Computed values

With RPBE//rev-vdW-DF2, we obtain for the reaction Mo(CH2CHCH2)Cp(CO)2* → Mo(CH2CHCH2)Cp(CO)* + CO* on Mo(110) precovered with 11.4 H per nm² (A = 1.75 nm²) (remark: no saddle, as the path falls straight to the products) an apparent activation energy along the proposed path, relative to the reactant in the gas phase of -0.25 eV.
Calculations on the reaction Zn(Me-amd)(C2H5)* → Zn(C2H5)* + Me-amd* on Ru(0001) (Me-amd: N,N'-dimethylacetamidinate) with RPBE//rev-vdW-DF2 (remark: no saddle, as the path falls straight to the products; a reactant or product has no intact minimum) yield an apparent activation energy along the proposed path, relative to the reactant in the gas phase of -0.98 eV.
With RPBE//rev-vdW-DF2, we obtain for decomposition of adsorbed Zn(C2H5)F to adsorbed ZnF and adsorbed C2H5 on the W(110) surface (remark: no saddle, as the path falls straight to the products; further bonds break past the saddle) an apparent activation energy along the proposed path, relative to the reactant in the gas phase of -0.83 eV.
Calculations on the reaction BHF2* → BF2* + H* on Ir(111) with RPBE//rev-vdW-DF2 (remark: no saddle was found on the path; a reactant or product has no intact minimum) yield an apparent activation energy along the proposed path, relative to the reactant in the gas phase of 0.15 eV.